DFT (PBEsol) predicts that In₄Y₂ScAlN₈ in P3m1 (remark: doubtful: the cell and its end members may not have kept one structure) has an alloy formation enthalpy from the P3m1 parent compounds In₂YAlN₄ and In₂YScN₄ of 4.340 meV atom⁻¹.